Computed values

Q: What does ωB97M-V/C-PCM//B3LYP-D4 give for the wet-etch step in which aqueous F⁻ breaks the Si-O bond of the SiO$_{2}$ cluster model SiF$_{3}$-OSi(OH)$_{3}$ (4 additional explicit water molecules, 1 M etchant, associative mechanism) (remark: this method missed its lab check)?
A: The Gibbs energy of the reactant complex relative to the separated reactants (25 °C) is -5.4 kJ/mol, the Gibbs energy of the first transition state relative to the separated reactants (Si-F forms, 25 °C) is 1.2 kJ/mol, the Gibbs energy of the first intermediate relative to the separated reactants (adduct, 25 °C) is -46.2 kJ/mol, the Gibbs energy of the second transition state relative to the separated reactants (Si-O forms, 25 °C) is -32.6 kJ/mol, the Gibbs energy of the second intermediate relative to the separated reactants (adduct, 25 °C) is -41.7 kJ/mol and the Gibbs energy of the third intermediate relative to the separated reactants (adduct, 25 °C) is 0.4 kJ/mol.

Task: estimate the HSE06 (partly with r2SCAN force constants) + T-matrix and Boltzmann transport result for Mo on B's site in zinc-blende BP [F-43m] (neutral, 1 unpaired electron, 1e20 defects/cm³) (remark: the same calculation in r2SCAN missed its lab check; leaves out scattering by the defect's spin or reorientation; rough, as its electronic state depends on the k-points; the force constants are rough).
Answer: mean phonon-defect scattering rate from the mass change alone (1.5 THz) 0.29 ns⁻¹, mean phonon-defect scattering rate from the mass change alone (2 THz) 1.1 ns⁻¹, mean phonon-defect scattering rate from the mass change alone (3 THz) 9.2 ns⁻¹, mean phonon-defect scattering rate from the mass change alone (4 THz) 79 ns⁻¹, mean phonon-defect scattering rate from the mass change alone (6 THz) 180 ns⁻¹ and mean phonon-defect scattering rate from the mass change alone (8 THz) 80 ns⁻¹

Task: estimate the HSE result for the N–Ta complex (NO–TaHf) in baddeleyite-type hafnium(IV) oxide (oxygen site having 3 hafnium neighbours, mean distance 2.08 Å, excess of spin-up over spin-down worth 1 μB at charge +3 and 0 μB at charge +2, charge +3 relaxed to a metastable form) (remark: one charge is never the lowest (negative U); the pair isn't bound at some charges).
Answer: mass-weighted displacement ΔQ between the charge states (+3/+2) 2.71 amu^½ Å and largest displacement of an atom between the charge states (+3/+2) 0.15 Å

Q: What does HSE06 on r2SCAN geometries give for an O atom (bonded to 3 In; 3.97 Å from the defect) at an O vacancy with one H 2.9 Å away (charge -1; as H on metal; the missing O was bonded to 1 In and 2 Ga; the metals nearest to the vacant site are Ga at 1.4 Å, Ga at 1.6 Å, In at 2.2 Å, Ga at 2.8 Å and Ga at 3.5 Å) in amorphous In-Ga-Zn-O (In:Ga:Zn = 2:3:1) (remark: such values missed their lab check; a learned potential made the glass; metals trap two of the electrons, and in HSE06 such forms are almost never as stable as charge +1)?
A: The quadrupole coupling C_Q of ¹⁷O is 5.71 MHz.

Q: What does r²SCAN give for layered hexagonal (held flat) GaN with Li on 4.17% of the cation sites and Hf on 8.33% of the cation sites (stress-free, one quasi-random Ga42Hf4Li2N48 cell) (remark: the same calculation in HSE06 missed its lab check)?
A: The calculated band gap (counting any defect levels) is 1.63 eV.

Q: What does HSE give for a near-interface hydrogen interstitial in HfO$_{2}$/SiO$_{2}$/strained Si$_{0.5}$Ge$_{0.5}$(001) (lattice-matched in plane to Si) (1.3 Å into amorphous SiO$_{2}$ from interface 1, the upper Si$_{0.5}$Ge$_{0.5}$(001) face against SiO$_{2}$, bonded to 1 Si at charge +1 and to 1 Si at charge -1) (remark: one site in one model; a metastable level; its rebonding leaves an atom further out short of a bond; not converged with the cell's size; this method missed its lab check)?
A: The vertical level above valence band of Si0.5Ge0.5 (charge 0 to +1) is 0.00 eV, the relaxation energy after the vertical transition (charge 0 to +1) is 0.09 eV and the mass-weighted displacement ΔQ between the charge states (+1/0) is 2.5 amu^½ Å.

Task: estimate the r²SCAN result for a Zn atom (with a share of the trapped electrons; neighbours O at 1.95 and 2.10 Å; nearest metal Zn at 2.48 Å; 1.43 Å from the defect) at an O vacancy (charge 0; the missing O was bonded to 1 Ga and 3 Zn; nearest metals Zn at 1.4 Å, Zn at 1.8 Å, Zn at 2.1 Å, Ga at 2.2 Å and Ga at 3.5 Å) in amorphous ternary oxide containing gallium and zinc in a mole ratio of 1 to 1 (remark: a learned potential made the glass).
Answer: gain of s electrons in the atom's sphere (relative to the same atom without the defect) 0.13

Task: estimate the r2SCAN+rVV10//rev-vdW-DF2 result for SiH2I2 adsorbed on Co/Si-terminated CoSi(100) precovered with 8.5 Cl per nm² (1.17 nm² cell) (remark: the slab's lower magnetic state isn't used; a rough estimate, and no saddle).
Answer: energy to press the molecule through the layer, relative to the gas 0.94 eV

Q: What does B2GP-PLYP-D3(BJ)//ωB97X-D3(BJ) give for the gas-phase dissociative electron attachment e⁻ + Zr(tBu)(OMe)3 → Zr(OMe)3 + tBu⁻ (remark: not checked against measurements)?
A: The thermochemical threshold energy at 0 K is 2.81 eV.

Task: estimate the HSE06 on r2SCAN geometries result for a Zn atom (bonded to 4 O at 1.94 to 2.04 Å) in amorphous ternary oxide containing indium and zinc in a mole ratio of 1 to 3 (melt-quench model no. 7, without defects) (remark: such values missed their lab check; a learned potential made the glass).
Answer: quadrupole coupling C_Q of ⁶⁷Zn 18.3 MHz

Task: estimate the RPBE//rev-vdW-DF2 result for the reaction Cu(Me-amd)* → Cu* + Me-amd* on Al-terminated θ-CuAl2(001) precovered with 6.8 CH3 per nm² (1.46 nm² cell, Me-amd: N,N'-dimethylacetamidinate) (remark: the saddle has no imaginary mode on a rigid slab; the surface itself rearranges; the layer rearranges into a higher form than its reference, and a lower one may exist).
Answer: energy of the transition state relative to the gas-phase reactant -0.89 eV

Q: What does ωB97M-V//ωB97X-D3(BJ) give for an intermediate of the gas-phase ligand exchange Ru(C2H5)Cp(CO)2 + Al(CH3)3 → Ru(C2H5)(CH3)(CO)2 + Al(CH3)2Cp (singlet state, old and new bonds both present) (remark: not checked against measurements)?
A: The enthalpy at 298 K relative to the separated reactants is 49.4 kJ/mol.

Q: What does optB88-vdW//rev-vdW-DF2 give for HCOO on the (111) face of iridium precovered by N,N′-dimethylacetamidinate at 2.5 per nm² (1.61 nm² cell, Me-amd: N,N'-dimethylacetamidinate) (remark: the same calculation in rev-vdW-DF2 missed its lab check on clean surfaces)?
A: The formation energy (against H2O(g), CH4(g) and H2(g)) is 0.94 eV.

Q: What does rev-vdW-DF2 give for the band of the Si-N stretch of NH2 bonded to Si (mixed with the motion of the slab's own bonds; 4 modes per cell) at the reacting site before the step N-H* + HfCl4 → N-HfCl3* + HCl on β-Si3N4(0001) with 6.0 NH2 and 6.0 NH per nm² (1.5 nm² cell)?
A: The mean length of the stretching bonds is 1.741 Å.

Task: estimate the HSE06 on r2SCAN geometries result for an O atom (bonded to 2 In, 1 Ga and 1 Zn; 3.26 Å from the defect) at an O vacancy (charge 0; the missing O was bonded to 3 In and 1 Ga; nearest metals Ga at 1.6 Å, In at 2.0 Å, In at 2.6 Å, In at 2.6 Å and In at 3.6 Å) in amorphous In-Ga-Zn-O (In:Ga:Zn = 3:2:1) (remark: such values missed their lab check; a learned potential made the glass).
Answer: quadrupole coupling C_Q of ¹⁷O -1.97 MHz

Q: What does r2SCAN+rVV10 give for the band of the Si-O stretch of OH bonded to Si (the lower in wavenumber of 2 such; one mode per cell) on α-quartz SiO$_{2}$(0001) surface with 9.7 geminal silanols/nm² (1.4 nm² surface cell) (remark: not checked against measurements; less sure, as it couples to atoms that were held)?
A: The infrared intensity (per cell, field normal to the surface) is 430 km/mol.

Q: What does rev-vdW-DF2 give for Mg substituted for one Mo atom 0.1 Å beneath the Mo/Si-terminated tetragonal MoSi$_{2}$(110) surface?
A: The height of Mg above the clean surface's top atoms is 0.32 Å, the displacement of Mg from the lattice site is 0.42 Å, the distance from Mg to the nearest Si is 2.71 Å, the Bader charge of Mg is 1.43 e and the largest displacement of a host atom is 0.10 Å.

Task: estimate the HSE06 at r2SCAN's lattice result for the N–vacancy complex (NO–VO) in alpha-aluminum(III) oxide [R-3c, No. 167] (C1 geometry, q = 0).
Answer: mean distance from N to 4 Al neighbours (for the defect's N) 1.863 Å

Task: estimate the LAK on r2SCAN geometries result for an O atom (bonded to 2 Ga and 1 Zn; 3.93 Å from the defect) at an O vacancy (charge 0; the missing O was bonded to 3 Ga; nearest metals Ga at 1.6 Å, Ga at 1.6 Å, Ga at 2.9 Å, Zn at 3.7 Å and Ga at 3.7 Å) in amorphous ternary oxide containing gallium and zinc in a mole ratio of 5 to 1 (remark: such values missed their lab check; a learned potential made the glass).
Answer: quadrupole coupling C_Q of ¹⁷O 5.20 MHz

Task: estimate the LDA result for vacancy-compensated Sc-doped HfO$_{2}$ (monoclinic, P21/c) with 12.5% Sc on cation sites and 3.12% vacancies on O sites (epitaxially strained to the (001) plane of the polar phase at 0% biaxial strain, in its own lowest-energy orientation, single Hf$_{28}$Sc$_{4}$O$_{62}$ SQS) (remark: not checked against measurements).
Answer: mean static permittivity (at fixed strain) 16.8, static permittivity normal to the film (at fixed strain, with its long axis along the film's normal and its twofold axis in the film's plane) 14.7, mean optical permittivity 4.92, lowest principal static permittivity (at fixed strain) 14.4, middle principal static permittivity (at fixed strain) 17.9 and highest principal static permittivity (at fixed strain) 18.2

Q: What does LC-ωPBE-D3(BJ)/SMD//B3LYP-D4 give for hydrolysis of the Si–O bond in the SiO$_{2}$ cluster model SiF$_{3}$-OSiH$_{3}$ by H2O in aqueous solution (6 additional explicit water molecules, pure water, associative mechanism) (remark: this method missed its lab check; no saddle was found, so a constrained structure stands in for it)?
A: The Gibbs energy of the first transition state relative to the separated reactants (Si-O forms, 25 °C) is 25.3 kJ/mol and the Gibbs energy of the third transition state relative to the separated reactants (Si-O breaks and 2 H transfers, 25 °C) is 27.1 kJ/mol.

Task: estimate the r2SCAN+rVV10 result for a shorted capacitor of polar (Pca21) Hf0.5Zr0.5O2 (001) between Mo(110) electrodes (8 cation planes thick, ordered alloy, bcc Mo strained to fit the film, abrupt single-domain model, polarization counted from cubic fluorite, with Ta in place of the metal of the electrode's first plane at its top interface, polarized toward the top interface, planes counted from the interface that the polarization points away from) (remark: not checked against measurements).
Answer: density of states at the Fermi level in cation plane 7 0.013 per eV per cation and density of states at the Fermi level in cation plane 8 0.23 per eV per cation

Q: What does PBEsol on r2SCAN+rVV10 geometries give for a shorted capacitor of wurtzite Al0.67Sc0.33N (0001) between Ti-ended TiN(111) electrodes (8 cation planes thick, ordered alloy with zigzag chains of the rarer cation, rock-salt TiN strained to fit the film, abrupt single-domain model, with Al in place of all the outermost cations at its top interface) (remark: not checked against measurements; the electrode is strained by up to 5.6%; such voltages were far off in lab checks, mostly with the wrong sign)?
A: The built-in voltage (top electron barrier minus bottom, at zero displacement field) is -0.02 V.

Task: estimate the PBE0-D3(BJ) on r2SCAN+rVV10 geometries result for the reaction Ti-O + HF → Ti-F + H-O of one molecule with one Ti-O bond in amorphous phase of SrTiO$_{3}$ (Ti–O scission at a site chosen as representative, 1.8 Å bond, target Ti bound to 4 O, leaving-group O shared by 1 Ti and 3 Sr at 109°, 114° and 124° to the cleaved bond) (remark: a learned potential made the glass).
Answer: calculated gap of the cell at Γ (before the molecule comes) 5.25 eV